[a mean-field microkinetic model on rev-vdW-DF2 (worse than guessing on published processes)] thermal ALD of ZrSi2 on Si-terminated ZrSi2(021) (axes c < a < b) from ZrCpCl3, then SiH3CH3, doses: 10 Pa for 2 s then 100 Pa for 10 s, with 5 s purges (remark: this model missed its lab check; the model has no sink for the precursor's carbon, so any that stays limits growth; no growth of ZrSi2, with solid SiC favoured; that may be false, as this functional puts deposition too far uphill): net Si gain per ALD cycle at a substrate temperature of 100 °C = 0.00 atoms/nm², net Zr gain per ALD cycle at a substrate temperature of 100 °C = 0.00 atoms/nm², net Si gain per ALD cycle at a substrate temperature of 200 °C = 0.00 atoms/nm², net Zr gain per ALD cycle at a substrate temperature of 200 °C = 0.00 atoms/nm², net Si gain per ALD cycle at a substrate temperature of 300 °C = 0.00 atoms/nm², net Zr gain per ALD cycle at a substrate temperature of 300 °C = 0.00 atoms/nm²